Computed values

Q: What does DFT-r2SCAN give for WC-type NbN (r2SCAN-relaxed structure)?
A: The G/A (ballistic) across (0001) is 0.0683 ×10¹⁵ S/m², the G/A (ballistic) across (10-10) is 0.0911 ×10¹⁵ S/m², the G/A (ballistic) across (11-20) is 0.0913 ×10¹⁵ S/m² and the G/A (ballistic) across (10-11) is 0.0838 ×10¹⁵ S/m².

Task: estimate the r2SCAN+rVV10 result for one Ir adatom on strained Ta(110) (εxx = εyy = +3%) (remark: the program warned about an electronic state).
Answer: nearest-neighbor Ta distance at the saddle point of the minimum-barrier hop 2.41 Å, transition-state height above the clean surface's topmost atom, for the lowest-barrier hop 1.78 Å, Bader charge at the saddle point of the lowest-barrier hop -1.18 e and absolute Hirshfeld spin moment of the adatom at the saddle point of the easiest hop 0.00 μB

Q: What does DFT-r2SCAN give for H_O in a-InGaZnO4 (cooling rate 3 K/ps) (H bound to Ga/In at 1.61/2.02 Å, q = 0, no O closer to H than the one at 2.40 Å) (remark: a learned potential made the glass)?
A: The net Bader charge of H is -0.46 e.

Task: estimate the HISS result for a near-interface Si dangling bond with two O and one Si back-bonds at SiO2 on Si(110) (1.4 Å into the amorphous SiO2 from interface 1, total charge +1, reaction: Si-H → bare Si + H in a nearby bond) (remark: one path at one site in one model; the same calculation in HSE06 missed its lab check).
Answer: energy of the transition state relative to the neutral passivated site alone and a hole at the valence edge of Si 2.81 eV and energy of the final state relative to the neutral passivated site alone and a hole at the valence edge of Si 2.15 eV